{"formula": "Li7VO6", "sg": "#146", "xc": "PET-OMat-S+D3(BJ) (machine-learned potential)", "volume [Å^3/atom]": 8.4}
{"formula": "PdOF3", "sg": "#12", "xc": "rVV10", "DOS near E_F (about ±0.2 eV) [states/eV per atom]": 0.883}
{"formula": "Y5S7", "sg": "C2/m", "xc": "MACE-MPA-0 (machine-learned potential)", "volume [Å^3/atom]": 23.0}
{"formula": "Ba2LuBiO6", "sg": "#225", "xc": "HSE", "calculated band-gap energy [eV]": 3.60}